Calculated properties

Within r²SCAN, Mo substituting for Cu at the (101)[010] symmetric tilt grain boundary in θ-CuAl2 (one solute atom per 0.92 nm²) (remark: not checked against measurements; a lower structure of the clean boundary exists; the solute relaxes over 1 Å off that site) is found to have an energy change on moving the solute from a substitutional site in bulk CuAl2 to the most stable segregation site of -0.26 eV.

Cu substituting for Al at the coincidence interface of Al-terminated θ-CuAl2(001) with two sheets of graphene (substituting on the most open Al site, one antisite atom per 1.08 nm², matched at 3:20 surface cells, rotated by 15°, graphene strained by 3.5% and -0.4%) was studied in r2SCAN+rVV10 (remark: not checked against measurements; an idealized interface, with no sites tried inside the graphene), where its segregation energy relative to a substitutional site in bulk CuAl2 (negative = favorable segregation) equals -0.04 eV.

Within r²SCAN, Cl substituting for Al at the coincidence interface of Al-terminated θ-CuAl2(001) with O-terminated α-quartz SiO2(0001) (substituting on the most open Al site, one solute atom per 1.08 nm², matched at 3:5 surface cells, rotated by 15°, SiO2 strained by 3.5% and -0.4%) (remark: not checked against measurements; an idealized interface, with no sites tried inside the SiO2; the partner has distorted; the solute relaxes over 1 Å off that site) is found to have a segregation energy relative to a substitutional site in bulk CuAl2 (negative = favorable segregation) of -1.03 eV.

Cu substituting for Al at the metastable form of the coincidence interface of Al-terminated θ-CuAl2(001) with Ta-terminated WC-type TaN(0001) (substituting on the most open Al site, one antisite atom per 1.08 nm², matched at 3:15 surface cells, rotated by 15°, TaN strained by 0.1% and -3.7%) was studied in r²SCAN (remark: not checked against measurements; an idealized interface, with no sites tried inside the TaN; the clean interface may be only metastable), where its segregation energy relative to a substitutional site in bulk CuAl2 (negative = favorable segregation) equals -0.03 eV.

Si substituting for Cu at the coincidence interface of Al-terminated θ-CuAl2(001) with TiN(001) (one solute atom per 0.72 nm², matched at 1:4 surface cells, rotated by 0°, TiN strained by 0.3% and 0.3%) was studied in GGA-PBEsol (remark: not checked against measurements; an idealized interface, with no sites tried inside the TiN), where its energy change on moving the solute from a substitutional site in bulk CuAl2 to the most stable segregation site equals 0.38 eV.

Cl substituting for Al at the coincidence interface of Al-terminated θ-CuAl2(001) with Ti(0001) (substituting for Al 0.4 Å from the interface plane, towards the Ti, one solute atom per 1.08 nm², matched at 3:15 surface cells, rotated by 15°, Ti strained by 0.1% and -3.6%) was studied in r²SCAN (remark: not checked against measurements; an idealized interface, with no sites tried inside the Ti; the partner has distorted; the host has moments that may be an artifact; the interface was relaxed in a higher electronic state; the solute relaxes over 1 Å off that site), where its segregation energy relative to a substitutional site in bulk CuAl2 (negative = favorable segregation) equals -1.45 eV.